First-principles data

[MS0] AlGa3P2Sb2 [C2, No. 5], neutral missing Al atom, 32-atom supercell, referenced to the pure elements (remark: doubtful: it includes the strain energy of another functional's geometry): defect formation enthalpy ΔHf = 3.5 eV